DFT results

Within r²SCAN, YAlSi in Cmcm is found to have a bulk modulus of 94 GPa. ZnAu2O4 (zinc gold oxide) in C2/m (temperature: 900, bands: hse06, carriers: electrons, doping: 19) was studied in strained cells' levels (r2SCAN, without spin-orbit coupling), where its CBM deformation potential E_def equals 3.6 eV. Within r²SCAN, L12 MnNi3 in Pm-3m is found to have a modulus of rigidity of 100 GPa and an E of 254 GPa. Na2InAlTe4 (sodium indium aluminum telluride) in Pc was studied in r2SCAN+rVV10, where its magnetic moment equals 0.00 μ_B/atom. FeCrO3 (iron chromium oxide) in R3c was studied in r2SCAN+U, where its modulus of rigidity equals 108 GPa and its E equals 279 GPa. ZnBe2Te3 (zinc beryllium telluride) in I-4m2 (temperature: 300) was studied in Boltzmann equation in r2SCAN+rVV10, where its r²SCAN+rVV10 κl,avg at T = 300 K equals 21.4 W m⁻¹ K⁻¹, its 300 K lattice thermal conductivity (LTC) in the lowest-κ direction from r2SCAN Boltzmann transport calculations equals 15.20 W m⁻¹ K⁻¹, its ratio of κL in the most conductive direction to that in the least conductive at 300 K (Boltzmann transport, r²SCAN) equals 1.62, its average phonon linewidth-to-frequency ratio at 300 K from the Boltzmann transport equation with r2SCAN equals 0.52 % and its proportion of κL due to wave-like phonon tunnelling at 300 K (Boltzmann equation, r2SCAN) equals 0.31 %. Br5ILu2 in R3m was studied in r²SCAN, where its theoretical energy gap equals 4.15 eV. Sr2La3Nb3O14 in C2 was studied in r²SCAN, where its cell volume per atom equals 14.6 Å3/atom. Within r2SCAN+rVV10, LuTe in P63/mmc is found to have a formation energy from the elements of -1.31 eV atom⁻¹. Within r²SCAN, Bi8TiF6 in P1 is found to have a cell volume per atom of 26.2 Å3/atom. As measured, AlN (phase not stated) has a band gap of 6.28 eV (5 K, direct, optical absorption). Within HSEsol, AlN in P6cc is found to have a theoretical energy gap of 4.59 eV. Within r2SCAN+rVV10, La2OSb in P4/nmm is found to have a crystal density of 6.72 g/cm3, an energy above the convex hull of competing phases of 7 meV atom⁻¹, an energy of cohesion of 5.89 eV atom⁻¹ and an electronic DOS g(EF) of 0.53 per eV per atom. Within r2SCAN's bands fitted to HSE06's (with spin-orbit coupling), Mg11SnAs8 (magnesium tin arsenide) in P-3m1 (temperature: 900, bands: hse06, carriers: electrons, doping: 19) is found to have a band-gap energy of the bands employed, from HSE06 with spin-orbit coupling (SOC) of 1.14 eV. Li2ZnGa2O5 (lithium zinc gallium oxide) in Cmc21 was studied in HSE06, where its theoretical energy gap equals 4.09 eV. Within vdW-DF-cx, ReSeS (rhenium sulfide selenide) in C2/c is found to have a crystal density of 8.38 g/cm3 and an energy above the convex hull of competing phases of 30 meV atom⁻¹. Within PBEsol, Li2LaScCd2Sb4 in P-3m1 is found to have a crystal density of 5.81 g/cm3 and an electronic DOS g(EF) of 0.04 per eV per atom.